First-principles data

According to rev-vdW-DF2, SiH2Cl adsorbed on Sc/Si-terminated ScSi(010) (axes c < a < b) (remark: some starts fell apart, so it may be short-lived) has a net Bader charge on the adsorbate of -0.75 e, a work function change on adsorption (one adsorbate per 1.16 nm²) of 0.73 eV and a highest harmonic wavenumber of the adsorbate of 2039 cm-1.

According to rev-vdW-DF2//r2SCAN+rVV10, the reaction RuCp2 → C10H9Ru* + H* (by C-H scission; RuCp2 = bis(cyclopentadienyl)ruthenium) at a full inhibitor layer of 3-hexyne (bound by hexyne → C6H9* + ½ H2; 2.7 per nm²) on bare Cu(111) (1.48 nm² cell) (remark: not checked against measurements; an unconfirmed saddle; the inhibitors move aside, over an unknown barrier) has a transition-state energy (relative to the separated reactants) of 1.59 eV, an activation barrier (from the adsorbed state) of 2.10 eV and a shift of the transition-state energy by the inhibitor (inhibited less uninhibited surface, each at its best site) of 1.13 eV.

According to r²SCAN, Sc on Rh's site at the antiphase boundary on (110) in RhAl (space group Pm-3m) (with a shift of 1/2[1-11], after sliding sideways from the ideal structure) (remark: not checked against measurements) has a segregation energy (on the site nearest the fault plane, negative if bound) of -1.142 eV.

According to r²SCAN, interstitial H next to interstitial H in 3C-SiC (space group F-43m) (in its lowest form at each charge) (remark: the pair may not be bound; not checked against measurements) has a relaxation volume (charge +2, Fermi level at the valence band top) of 5.1 Å³, a relaxation volume (charge +2, Fermi level at the conduction band bottom) of 4.2 Å³, a slope of the formation energy with tensile biaxial strain in the (001) plane (charge +2, Fermi level at the valence band top) of -98 meV/%, a slope of the formation energy with tensile strain under uniaxial stress along [110] (charge +2, Fermi level at the valence band top, minimum over orientations) of -92 meV/% and a slope of the formation energy with tensile strain under uniaxial stress along [110] (charge +2, Fermi level at the valence band top, maximum over orientations) of -12 meV/%.

According to r2SCAN+rVV10, a free-standing (101) film of 8 cation layers cut from polar orthorhombic (Pca21) Hf0.5Zr0.5O2 (polar axis c, Hf and Zr in alternate planes, with 1 × (F⁻ added on the positive face and O replaced by F on the negative face) per 37 Å² cell) (remark: not checked against measurements) has a mean bond length of F bound to 2 cations (at the polarization's positive face) of 2.25 Å, a mean Bader charge of F bound to 2 cations (at the polarization's positive face) of -0.77 e, a mean bond length of O bound to 2 cations (at the polarization's positive face) of 2.02 Å, a mean Bader charge of O bound to 2 cations (at the polarization's positive face) of -1.26 e, a mean bond length of O bound to 3 cations (at the polarization's positive face) of 2.16 Å and a mean Bader charge of O bound to 3 cations (at the polarization's positive face) of -1.32 e.

At the scalar-relativistic r2SCAN level, an isolated neutral Rb–Pd atom pair (most stable electronic state found, plus sign indicates excess positive charge on the Pd side) shows a dipole moment (2.2 Å apart) of -6.14 D and a dipole moment (2.4 Å apart) of -6.32 D.

According to PBE0-D3(BJ)//ωB97X-D3(BJ), gaseous InF3(CO) (name: carbonyltrifluoroindium) (remark: not checked against measurements) has a vertical ionization energy of 12.89 eV, an adiabatic ionization energy (the cation is rearranged) of 11.34 eV and a vertical electron affinity of 0.79 eV.

According to RPBE, a complex of H at an interstitial site and Sb on a lattice site in germanium-I (at the measured lattice, charge 0, C3v symmetry, local vibrational mode: the highest of 2, mainly a stretch of Ge-H) (remark: the cell may be too small) has a harmonic wavenumber (64-site cell, one k-point) of 1628 cm-1.

At the r2SCAN+rVV10//rev-vdW-DF2 level, CH3CH2CH2CH3(ads) → CH3CH2CH2CH2(ads) + H(ads) on Al-terminated Al3Ti(110) (remark: the same calculation in rev-vdW-DF2 missed its lab check) shows an activation barrier from the adsorbed reactant of 1.68 eV and an energy of the transition state relative to the gas-phase reactant of 1.35 eV.

At the ωB97M-V//ωB97X-D3(BJ) level, the gas-phase dissociation GeMe⁺ → Ge⁺ + CH3 (remark: not checked against measurements) shows a dissociation energy at 0 K of 3.37 eV.

At the non-spin-polarized r2SCAN+rVV10//rev-vdW-DF2 in VASP level, the reaction SiHN(CH3)2* → N(CH3)2* + SiH* on hexagonal MoSi2(10-11) (remark: the same calculation in rev-vdW-DF2 missed its lab check; these minima needn't be the lowest) shows a forward barrier from the local minimum just before the transition state of 0.282 eV and a reverse barrier from the local minimum just after the transition state of 0.761 eV.

According to PBEsol on HSE06 geometries, the mean line of the regular Si atoms inside the Si in a stack of N-incorporated SiO2 on Si(110) (remark: one small model of the interface; the frozen core made Si's shifts 12% too large in test molecules) has a standard deviation over atoms of the initial-state Si 2p shift of 0.04 eV.

At the r²SCAN level, a freestanding 0.77-nm-thick (100)-oriented thin film of iridium (space group #225) (4 atomic layers thick, top surface covered by an ordered chlorine overlayer at 6.7 atoms nm⁻², T = 300 K, current ∥ [011]) (remark: not checked against measurements) shows a ballistic conductance per width (Fermi level shifted by -0.2 eV) of 15.0 G₀/nm, a ballistic conductance per width (Fermi level shifted by -0.1 eV) of 14.1 G₀/nm, a ballistic conductance per width (Fermi level shifted by +0.1 eV) of 12.7 G₀/nm and a ballistic conductance per width (Fermi level shifted by +0.2 eV) of 10.9 G₀/nm.

According to rev-vdW-DF2//r2SCAN+rVV10, the reaction AsH3 → AsH2* + H* (opening one of the surface's Si-Ge bonds) on Si0.5Ge0.5(100)-(2×1):H (1 H per dimer atom) (1.22 nm² of surface per supercell) (remark: not checked against measurements; one random arrangement of the alloy) has a reaction energy (from the separated reactants to the adsorbed products) of -0.41 eV.

At the r²SCAN level, the antipolar Pbca phase of ZrO2 with 12.5% Ge substitution on the cation sublattice (stress-free, Zr28Ge4O64 SQS supercell, one configuration) (remark: not checked against measurements; the monoclinic phase is strongly distorted) shows an energy relative to the monoclinic phase of 82.6 meV per formula unit.

At the harmonic transition-state theory on optB88-vdW//rev-vdW-DF2 level, the elementary step *H2O + *O → 2 *OH over Ni(111) (remark: the same calculation in rev-vdW-DF2 missed its lab check on barriers) shows a log10 of the backward rate constant in s⁻¹ (300 °C, per site at unit coverages) of 8.4.